amorphous InGaZnO4, Zn atom (neighbours O at 1.93, 1.95, 1.98 and 2.03 Å; H at 1.80 Å; nearest metal Ga at 2.74 Å; 1.8 Å from the defect) at interstitial H (charge 0; as H on metal; nearest metals Zn at 1.8 Å, Ga at 2.5 Å, Ga at 2.6 Å, Ga at 2.8 Å and Zn at 2.9 Å)
functional: DFT-r2SCAN
remark: a learned potential made the glass; the structure isn't a minimum in HSE06; this form is never the stable one in HSE06
atomic s spin population ρ$_s$ in the PAW sphere: -0.010 electrons
spin-up minus spin-down p occupancy of the atom's PAW sphere: 0.002 electrons
d-projected spin population within the atomic PAW sphere: 0.068 electrons

polar orthorhombic (Pca21) ZrO2 with Ca on 3.12% of the cation sites and compensating vacancies on 1.56% of the O sites, (111) film at +1% biaxial strain, one quasi-random Zr31CaO63 cell, uniform polarization reversal with the polar and spacer layers swapping roles
functional: HSE06 on r2SCAN+rVV10 geometries
remark: not checked against measurements
polarization switching barrier: 35.1 meV per formula unit

gas-phase dissociation B(SiMe3)Cl2 → BCl2 + SiMe3
functional: r2SCAN-D4//ωB97X-D3(BJ)
remark: not checked against measurements
bond dissociation energy at 0 K: 3.51 eV

AlAg$_2$Li (space group #225)
functional: r2SCAN + Boltzmann transport
remark: this method missed its lab check
phonon contribution to the electrical resistivity at 295 K: 4.72 micro-ohm cm
phonon contribution to the electrical resistivity at 373 K: 6.11 micro-ohm cm
phonon contribution to the electrical resistivity at 673 K: 11.3 micro-ohm cm

4H-SiC (space group P63mc), Na on Si's site, 4H polytype, quasi-cubic (k) Si site, charge -3, no free-carrier scattering, 1e20 defects/cm³
functional: PBEsol (partly with r2SCAN force constants) + T-matrix and Boltzmann transport
remark: the same calculation in r2SCAN missed its lab check on dopants that give free carriers; the defect's scattering is probably a little low; from a small supercell, whose images affect the defect strongly
average phonon-defect scattering rate at 2 THz due to force-constant changes only: 0.31 ns⁻¹
average phonon-defect scattering rate at 3 THz due to force-constant changes only: 1.8 ns⁻¹
average phonon-defect scattering rate at 4 THz due to force-constant changes only: 11 ns⁻¹
average phonon-defect scattering rate at 6 THz due to force-constant changes only: 210 ns⁻¹
average phonon-defect scattering rate at 8 THz due to force-constant changes only: 110 ns⁻¹
average phonon-defect scattering rate at 12 THz due to force-constant changes only: 110 ns⁻¹

the gas-phase reaction Sn(tBu)(NMe2)3 → SnH(NMe2)3 + Me2C=CH2
functional: transition-state theory on ωB97M-V//PBE0-D3(BJ)
remark: not checked against measurements
common logarithm of the unimolecular rate coefficient in the high-pressure limit (s⁻¹), 200 °C: -20.9
common logarithm of the unimolecular rate coefficient in the high-pressure limit (s⁻¹), 300 °C: -14.9
common logarithm of the unimolecular rate coefficient in the high-pressure limit (s⁻¹), 400 °C: -10.6

AlH2(hfac) adsorbed on Cu(111), hfac: hexafluoroacetylacetonate
functional: detailed balance with unit sticking on r2SCAN+rVV10//rev-vdW-DF2
remark: the same calculation in rev-vdW-DF2 missed its lab check on binding energies; a bond is so stretched that an adsorbate may be little more than its pieces
lg(k$_{des}$/s⁻¹) at T = 200 °C: -2.0
lg(k$_{des}$/s⁻¹) at T = 300 °C: 1.4
lg(k$_{des}$/s⁻¹) at T = 400 °C: 3.9

bcc tungsten (110) junction containing 3.5 nitrogen atoms per square nanometre at the interface, stacking from bottom to top, close-packed rows parallel
functional: DFT-r2SCAN
remark: an idealized interface
net charge per unit area of the N from Bader analysis: -5.3 e/nm²

clean RuAl(110) surface, N atom (in C6H18N3Si; bonded to 2 C and Si; N-C 1.42 to 1.46 Å, N-Si 1.81 Å) of reacted SiH(NMe2)3 (split into C6H18N3Si (on Ru) and H (on Ru)), coverage 1.00 × 10¹⁴ cm⁻²
functional: r2SCAN on r2SCAN+rVV10 geometries
remark: other products may be lower
N Bader charge (ground state): -1.47 e
q$_{Bader}$(N) with the core hole (hole charge included): -1.32 e
Bader electrons gained by the adsorbate upon core-hole creation (overestimates the charge transfer): 0.68

the aqueous cleavage of the Si-N bond of Si(NH2)2F-NHSiH3 (a cluster model of silicon nitride) by HF, 2 further explicit waters, etchant at 1 mol/L, associative path
functional: DLPNO-CCSD(T)/CBS//B3LYP-D4 plus ωB97M-V/SMD solvation
remark: this method missed its lab check
ΔG$_{IM4}$ relative to the sum of the isolated reactants (adduct, T = 25 °C): -41.8 kJ mol⁻¹
Gibbs free energy change from the separated reactants to the product complex at 25 °C: -104.4 kJ mol⁻¹

beta-Si$_3$N$_4$, pair made of a vacancy on the N sublattice and a Si antisite on the N site, S = 1/2 center of charge -3 and roughly C1 symmetry, on one N site coordinated by 3 Si at 1.74 Å on average and another by 3 Si at 1.74 Å on average
functional: DFT-HSE06
combined contribution of all nitrogen atoms to the net spin magnetisation: 0.27 electrons
combined contribution of all silicon atoms to the net spin magnetisation: 0.73 electrons

wurtzite ZnO containing 8.33 at.% magnesium relative to total cations, zero stress, single Zn$_{44}$Mg$_4$O$_{48}$ SQS, homogeneous polarization switching via the nonpolar h-BN-like phase
functional: DFT-PBEsol
spontaneous polarisation along c, taken as half the switched charge: 85.0 μC cm⁻²

clean anatase TiO$_2$(101) surface, etch step COF2(g) → COF (on 1 O and 1 Ti) + F (on 1 Ti) (COF2 breaking its C-F bond), supercell cross-section 1.16 nm²
functional: HSE06-D3(BJ)//r2SCAN+rVV10
remark: not checked against measurements; the path starts from an adduct; the saddle covers only a later part of the step
E(TS) − E(adsorbed reactants): 0.50 eV
E(TS) − E(separated reactants): -0.07 eV
overall activation barrier ΔE‡ (largest uphill difference between any state and a subsequent one): 0.50 eV

free pair of neutral calcium and chromium atoms, most stable electronic state found
functional: scalar-relativistic r2SCAN
highest occupied molecular orbital (HOMO) energy at r = 1.1 Å: -4.30 eV
highest occupied molecular orbital (HOMO) energy at r = 1.2 Å: -3.72 eV
highest occupied molecular orbital (HOMO) energy at r = 1.3 Å: -3.29 eV
highest occupied molecular orbital (HOMO) energy at r = 1.4 Å: -3.00 eV
highest occupied molecular orbital (HOMO) energy at r = 1.5 Å: -2.87 eV
highest occupied molecular orbital (HOMO) energy at r = 1.6 Å: -3.13 eV

CH$_3$CH$_2$CHC(ads) → CH$_3$CHCHC(ads) + H(ads) on the Ir(211) surface
functional: harmonic transition-state theory on r2SCAN+rVV10//rev-vdW-DF2
remark: the same calculation in rev-vdW-DF2 missed its lab check on barriers
log10(k$_f$/s⁻¹) at 200 °C: 8.5
log10(k$_f$/s⁻¹) at 300 °C: 9.3
log10(k$_f$/s⁻¹) at 400 °C: 9.8
log10 of the reverse reaction rate per site in s⁻¹ at unit coverages and 300 °C: 2.2

amorphous phase of In-Ga-Zn-O with 1:2:1 cation stoichiometry, Zn atom (neighbours O at 1.89, 1.92, 1.99 and 2.15 Å; nearest metal In at 2.92 Å; 4.43 Å from the defect) at interstitial H (charge 0; as H on metal; nearest metals Zn at 1.7 Å, Ga at 2.5 Å, Ga at 2.8 Å, Ga at 2.9 Å and In at 2.9 Å)
functional: HSE06 on r2SCAN geometries
remark: a learned potential made the glass; the isotropic part lacks core polarization; this form is never the stable one in HSE06
A$_{iso}$(⁶⁷Zn): -4.2 MHz
⁶⁷Zn hyperfine tensor eigenvalue closest to zero: -2.9 MHz
principal ⁶⁷Zn HFCC (middle in magnitude): -4.7 MHz
largest-magnitude principal value of the ⁶⁷Zn hyperfine tensor: -5.1 MHz

W-site Sc in free-standing 2H-WSe$_2$ single layer
functional: rev-vdW-DF2
remark: such values missed their lab check
charge-state transition level (-/2-) referenced to the VBM: 1.52 eV
charge-state transition level (-/2-) under the CBM: 0.08 eV
ε(-1/-2) vs. vacuum: -3.79 eV

clean Ru(0001) surface, Si atom (in SiH; bonded to H, and to 3 Ru of the surface; one of 2 alike) of reacted Si2H6 (split into H2Si2 (on Ru) and 4 × H (on Ru)), coverage 0.99 × 10¹⁴ cm⁻²
functional: r2SCAN ΔSCF on r2SCAN+rVV10 geometries
remark: its lab check passed, but had no case like this; other products may be lower
binding energy E$_b$ of the silicon 2p3/2 level with respect to the Fermi energy after calibration to one experimental line: 99.37 eV

hexagonal La$_2$O$_3$, B atom occupying an O lattice site, Wyckoff 1a site, coordinated by 6 La and 6 O, mean neighbour distance 2.94 Å
functional: r2SCAN with HSE06 band edges
ZPL energy for hole capture by the +1 charge state: 3.40 eV
relaxation energy for hole capture in charge state +1: 1.02 eV
mean phonon energy E$_{ph}$ for capture of a hole by the +1 charge state: 70 meV
lower limit on the Huang–Rhys factor for hole capture by a center of charge +1: 14.5
classical hole capture barrier from the configuration coordinate diagram (initial charge +1): 1.39 eV
PL FWHM (300 K, hole capture, initial charge +1): 0.67 eV

amorphous In-Ga-Zn oxide (In:Ga:Zn = 1:3:2), O atom (bonded to 1 In, 2 Ga and 1 Zn; 2.41 Å from the defect) at an O vacancy holding two H (charge 0; as two H on metals; the missing O was bonded to 2 In and 1 Ga; nearest metals In at 1.8 Å, Ga at 1.8 Å, In at 2.3 Å, Ga at 3.1 Å and Ga at 3.2 Å)
functional: HSE06 on r2SCAN geometries
remark: such values missed their lab check; a learned potential made the glass; the sign means little, as η is near 1
C_Q(¹⁷O): -4.20 MHz

the reaction SiI2OCH3* → CH3O* + SiI2* on Si-terminated NbSi2(10-12)
functional: RPBE//rev-vdW-DF2
remark: not checked against measurements; the surface itself rearranges
reaction energy with each species adsorbed separately: -0.14 eV

Si0.5Ge0.5(100), with OH on each dimer's Si and H on its Ge, on alternate sides of the row, after replacing 1.6 OH per nm² by Cl, removal of one surface atom as SiCl(g), 1.23 nm^2 surface supercell
functional: r2SCAN+rVV10
remark: not checked against measurements; an upper bound; one random arrangement of the alloy
E$_{rem}$, lowest value among the sites found, any ligands sourced from the surface: 6.11 eV

amorphous HfO$_2$ bearing 6.7 OH per nm², with adsorbed WCl$_6$, associative (non-dissociative) adsorption at 0.84 nm⁻²
functional: r2SCAN+rVV10
remark: one small patch, and a learned potential made the glass; at best metastable, as a reacted form is lower in r2SCAN+rVV10; a bond of the surface opens
shortest bond from adsorbate Cl to surface Hf: 2.98 Å
shortest bond from adsorbate W to surface O: 1.78 Å
length of the shortest O-H···Cl H-bond, measured from the surface H atom to the acceptor: 1.97 Å
largest adsorption-induced change in W-Cl bond length: 0.243 Å

the aqueous cleavage of the Si-N bond of Si(OH)2-NH in the ring Si(OH)2NH(SiH2NH)3 (a cluster model of silicon nitride) by F⁻, 3 further explicit waters, etchant at 1 mol/L, associative path
functional: LC-ωPBE-D3(BJ)/SMD//B3LYP-D4
remark: this method missed its lab check
Gibbs energy ΔG at 25 °C of transition state 3 (silicon–nitrogen bond cleavage accompanied by hydrogen transfer) referenced to infinitely separated reactants: 77.0 kJ mol⁻¹
Gibbs free energy change from the separated reactants to the product complex at 25 °C: 13.4 kJ mol⁻¹